formula	symmetry	theory	width of hyperbolic range [eV]	mean interband ε2 from 800 to 2500 nm
Zr9Mo4Ru	P63/mmc	DFT (r2SCAN)	0.00	62
CaNi2In5	Immm	DFT (r2SCAN)	0.00	39
MoFe$_{2}$Rh$_{5}$	I4/mmm	DFT (r2SCAN)	0.00	78
SrMg$_{3}$Zn	P2$_{1}$/m	DFT (r2SCAN)	0.00	53
Sc$_{2}$MgZn	P4/mmm	DFT (r2SCAN)	0.00	33
PtSn$_{5}$Se$_{4}$	I4/mmm	r2SCAN+rVV10	0.00	33
Ba2Mg6In	C2/m	DFT (r2SCAN)	0.00	44
Ni5SnSb	P4/mmm	DFT (r2SCAN)	0.00	53
La$_{5}$P$_{4}$S	I4/mmm	r2SCAN+rVV10	0.00	2.1
Y$_{2}$Pt$_{4}$CuSi$_{3}$	P-4m2	DFT (r2SCAN)	0.00	33
SrNiCuGa	R3m	DFT (r2SCAN)	0.29	13
Sc$_{2}$CuGa$_{3}$	Pmm2	DFT (r2SCAN)	0.00	27